## cubic TiVW2 (Fm-3m, No. 225)
r²SCAN results
shear modulus μ: 56 GPa
Young's modulus of elasticity: 156 GPa

## tetragonal Sr5B4SeO14 (P4/mnc, No. 128)
r²SCAN results
shear modulus μ: 39 GPa
Young's modulus of elasticity: 103 GPa